{"compound": "InTl₂Br₃", "space_group": "R3̄c, #167", "method": "r2SCAN+rVV10", "V/N [Å³ per atom]": 35.3}
{"compound": "KCuZrCl6", "space_group": "P-31c", "method": "r2SCAN+rVV10 shifted to the HSE06 gap", "calculated absorption edge offset above E_g [eV]": 0.00, "threshold energy for direct absorption of 10 per micrometer [eV]": 2.71, "direct absorption coefficient at 589 nm [per μm]": 0.00, "limiting efficiency of a 0.5-micrometre-thick solar cell based on the direct absorption spectrum [%]": 8.3}
{"compound": "NiTlKF₆", "space_group": "P3̄1c, #163", "method": "r2SCAN+U", "valence-band separation E_v1 − E_v2 within the VBM spin channel [eV]": 0.00, "energy separation between the spin-up and spin-down valence-band maxima [eV]": 0.12}
{"compound": "spinel Al₂CdS₄", "method": "r2SCAN meta-GGA", "main component V_zz of the EFG tensor at Cd [×10²¹ V/m²]": 0.00, "main component V_zz of the EFG tensor at Al [×10²¹ V/m²]": -0.46, "quadrupole asymmetry parameter for aluminum": 0.00, "magnitude of the Al quadrupole coupling constant [MHz]": 1.62, "highest nuclear quadrupole resonance frequency of aluminum [MHz]": 0.487, "main component V_zz of the EFG tensor at S [×10²¹ V/m²]": 1.01}